Computed values

With r2SCAN+rVV10, we obtain for AgIn3P2Te2 (No. 115) a √⟨u²⟩ per Cartesian component for Ag at 0 K of 0.056 Å, a √⟨u²⟩ per Cartesian component for In at 0 K of 0.042 Å, a √⟨u²⟩ per Cartesian component for P at 0 K of 0.050 Å and a √⟨u²⟩ per Cartesian component for Te at 0 K of 0.043 Å.
With r2SCAN meta-GGA, we obtain for Hf3Cu4Si2 (P-62m) a √⟨u²⟩ per Cartesian component for Hf at 0 K of 0.030 Å, a √⟨u²⟩ per Cartesian component for Cu at 0 K of 0.041 Å and a √⟨u²⟩ per Cartesian component for Si at 0 K of 0.044 Å.
Calculations on zabuyelite (Li2CO3) (No. 15) with r2SCAN meta-GGA yield a √⟨u²⟩ per Cartesian component for Li at 0 K of 0.082 Å, a √⟨u²⟩ per Cartesian component for C at 0 K of 0.053 Å and a √⟨u²⟩ per Cartesian component for O at 0 K of 0.065 Å.
Calculations on ZnAuF6 (No. 14) with r2SCAN meta-GGA yield a √⟨u²⟩ per Cartesian component for Zn at 0 K of 0.044 Å, a √⟨u²⟩ per Cartesian component for Au at 0 K of 0.031 Å and a √⟨u²⟩ per Cartesian component for F at 0 K of 0.067 Å.